First-principles data

At the LDA level, CaCdAl8O14 [C2, #5] shows a CBM effective mass of 0.43 mₑ.